Crystal  Space group  System  observed  Method  Calculated direct band gap [eV]
HfZrS4  P-4m2  -  -  WC  0.801
CsRbBr$_2$  P$\bar{3}$m1, No. 164  -  -  B3PW91  6.066
BaCdPF  P4/nmm  -  -  PBE  1.146
GaB3N3P  Pmm2  -  -  HSE06@PBE  2.512
PbSeO3  -  sheet, +0.75% biaxial strain in its plane  -  PBE0@PBE  5.743
Hf2SrBaO6  Fm-3m  (001) in-plane biaxial strain of -1.2%  -  WC  3.525
K$_2$BaGeO$_4$  C2, No. 5  cell parameters taken from K$_2$PbGeO$_4$  -  LDA  3.107
Ba2ZrTiO6  P4/mmm  -  -  LDA  1.928
InGa$_3$Se$_3$S  P3m1, No. 156  -  -  GW (G0W0 from PBEsol)  1.501
In2GaAlO6  R3  -4.5% biaxial strain in the (0001) plane  -  HSE06@PBE  4.118
h-barium metatitanate  -  -2% strain applied along the [1$\bar{1}$00] axis  unstrained BaTiO3 (tetragonal, P4mm): smallest direct gap = 3.13 eV (single crystal, 298 K, from k^2 extrapolation, optical absorption edge)  HSE06+D3(BJ)-ATM  3.311
rubidium chloride  Pm$\bar{3}$m, No. 221  +3.6% strain applied along the [110] axis  unstrained RbCl (NaCl structure, Fm-3m): band gap = 8.5 eV  r²SCAN  5.760